First-principles data

We ran DFT (PBEsol) on a Nb6Cr7(01-15) slab [R-3m, rhombohedral] (spin polarisation off) and found that its surface energy is 3.0 J/m2.

When a ZnInGaS4(121) slab [I-4, tetragonal] is calculated with r2SCAN+rVV10 (remark: may be polar), the surface energy is 0.8 J/m2.